compound; symmetry; system; functional; electronic density of states near the Fermi level (within about 0.2 eV) [states/eV per atom]
Ti2PdNi3Al2; P3m1; +2% strain applied along the [1-100] axis; HSE06; 0.497
TiSnTaS6; R3; biaxially strained by +0.8% in the (0001) plane; optB88-vdW; 0.209